* MgCdSi2P4 in I-4: HLE17 direction-averaged hole mass mh (harmonic mean) 0.426 mₑ